DFT results

gaseous IrF3(NH2)⁻, triplet, anion of: amidotrifluoroiridium by ωB97M-V//ωB97X-D3(BJ) (remark: the singlet is spin-contaminated, so the true gap may differ much) => electronic energy of the singlet relative to the triplet 0.26 eV
diffusion of Cr along the fcc Au Σ5 (310)[001] symmetric tilt GB by DFT (PBEsol) (remark: the same calculation in r2SCAN missed its lab check) => energy of the substitutional Cr above the most stable state of Cr there 0.00 eV, energy of the pair of substitutional Cr and a vacancy on Au sites above the most stable state of Cr there 0.19 eV
the gas-phase reaction SnCl4(SMe2) → SnCl4 + Me2S by a collision-limit estimate on ωB97M(2)//PBE0-D3(BJ) (remark: not checked against measurements) => log10 of an upper bound on the high-pressure rate constant in s⁻¹ (200 °C) 12.9
one silver atom on an unsupported 1T-PtS$_2$ monolayer with two sulfur vacancies, one on each side, at the closest possible distance by r2SCAN+rVV10 (remark: this method missed its lab check; the empty opening is metastable) => binding energy (at its deepest site, against the free atom, positive if bound) 3.14 eV, energy relative to the free atom (at the transition state for passing through) -1.28 eV, energy relative to bulk Ag (at its deepest site) 0.03 eV, energy relative to bulk Ag (at the transition state for passing through) 1.88 eV, energy relative to an adatom on the pristine sheet (at its deepest site) -1.75 eV, energy relative to an adatom on the pristine sheet (at the transition state for passing through) 0.11 eV
an isolated pair of neutral Te and Cs atoms, lowest electronic state found, head-on collision, by centre-of-mass energy by scalar-relativistic ωB97M-V (remark: not checked against measurements) => distance of closest approach (at 1000 eV) 0.751 Å, distance of closest approach (at 3000 eV) 0.538 Å
surface reaction AlClI$_2$* → AlI$_2$* + Cl* on the Al-terminated γ-TiAl(110) surface by harmonic transition-state theory on optB88-vdW//rev-vdW-DF2 (remark: the same calculation in rev-vdW-DF2 missed its lab check on barriers) => log10 of the forward rate constant in s⁻¹ (200 °C) 11.1, log10 of the forward rate constant in s⁻¹ (300 °C) 11.4, log10 of the forward rate constant in s⁻¹ (400 °C) 11.6, log10 of the backward rate constant in s⁻¹ (300 °C, per site at unit coverages) 11.9, log10 of the reaction probability per collision from the gas (300 °C) 0.0
splitting of the germanium–hydrogen bond of Ge(SiH$_3$)F$_2$–H (a cluster mimicking SiGe) by solvent water, competing direct path, no adduct formed, not the lowest path found, 3 extra explicit waters, pure water by r2SCAN-D4/SMD//B3LYP-D4 (remark: this method missed its lab check; ωB97M-V's barriers for Ge and SiGe are far above those from measured etch rates) => Gibbs energy barrier at 25 °C (largest rise from the reactants or any minimum reached first) 94.8 kJ/mol
hydroxylated monoclinic ZrO$_2$ ($\bar{1}$11) slab, 4.5 bridging OH per nm², 3.0 OH per nm² replaced by F, reaction OH(surface) + 1/2 F2(g) → F(surface) + 1/2 O2(g) + 1/2 H2(g), 1.33 nm^2 surface supercell by HSE06//r2SCAN+rVV10 (remark: not checked against measurements) => mean reaction energy (from zero up to this coverage) -0.83 eV
bare Cu(111), reaction [C4H10O3P]* + MoCl5 → Cl* + [C4H10O3P]MoCl4* at a full inhibitor layer of butylphosphonic acid (bound by BuPO3H2 → PC4H10O3* + ½ H2; 5.4 per nm²), less one molecule per cell,, 1.48 nm² cell by r2SCAN+rVV10 (remark: not checked against measurements; the reference layer relaxed to a lower form; the top may be a constrained point on the way into the layer) => transition-state energy (relative to the separated reactants) -0.24 eV
Ge-H bond oxidation by aqueous HO$_2$⁻ (SiGe cluster model Ge(SiH$_3$)F$_2$-H), 3 additional explicit water molecules, 1 M etchant, stepwise oxidation by PBE0-D3(BJ)/SMD//B3LYP-D4 (remark: this method missed its lab check; the change with temperature is unreliable; ωB97M-V's barriers for Ge and SiGe are far above those from measured etch rates) => log10 of the Eyring rate per bond in s⁻¹ (80 °C, 1 mol/L of etchant) -2.4
thermal ALD of Mo on Mo(110) from Mo(PhMe)2, then HI, then H2, doses: 10 Pa for 2 s then 100 Pa for 10 s then 100 Pa for 10 s, with 5 s purges by a mean-field microkinetic model on rev-vdW-DF2 (worse than guessing on published processes) (remark: this model missed its lab check; the model has no sink for the precursor's carbon, so any that stays limits growth; no growth of Mo, with solid MoC favoured; that may be false, as this functional puts deposition too far uphill) => net Mo growth per cycle (200 °C) 0.00 atoms/nm², net Mo growth per cycle (300 °C) 0.00 atoms/nm², net Mo growth per cycle (400 °C) 0.00 atoms/nm²
adsorbate-free Ir (111) facet, surface Ir atom (bonded to 9 Ir, and to S of the adsorbate; 0.1 Å above the adsorbate-free surface's top heavy atom) beside reacted H2S (split into S (on Ir) and 2 × H (on Ir)), surface coverage 0.98 nm⁻² by r2SCAN on r2SCAN+rVV10 geometries (remark: other products may be lower) => Bader charge of Ir (ground state) 0.01 e, Bader charge of Ir (with the core hole, counting its charge) -0.15 e